Pd2Cu2Ag2Au (No. 12); r2SCAN meta-GGA; abs(CQ) for Cu: 1.50 MHz; highest nuclear quadrupole resonance frequency of copper: 0.766 MHz; EFG tensor eigenvalue Vzz for Ag: 2.88 ×10²¹ V/m²; silver electric field gradient (EFG) asymmetry parameter: 0.10
Ir2CuB2 (No. 139); r2SCAN meta-GGA; abs(CQ) for B: 1.29 MHz; highest nuclear quadrupole resonance frequency of boron: 0.643 MHz